HISS predicts that Sc2AsS in P6_3/mmc has a D(E) averaged from about 0.2 eV below to about 0.2 eV above EF of 0.379 states/eV per atom.

HSE06 predicts that Ti2WRh in P4/mmm has a D(E) averaged from about 0.2 eV below to about 0.2 eV above EF of 0.450 states/eV per atom, a mean Fermi speed of 4.977 10⁵ m/s, a Voigt–Reuss–Hill shear modulus of 81.74 GPa, an isotropic Young's modulus in the Voigt–Reuss–Hill (VRH) scheme of 217.6 GPa, an elastic stiffness constant C11 of 304.0 GPa and an elastic stiffness constant C12 of 206.6 GPa.

LDA predicts that ZrHf2CuN in P4/mmm has a D(E) averaged from about 0.2 eV below to about 0.2 eV above EF of 0.491 states/eV per atom.

r2SCAN predicts that Mg3SSe2 in Immm (at 10 GPa) has a computed direct gap Eg,dir of 2.903 eV.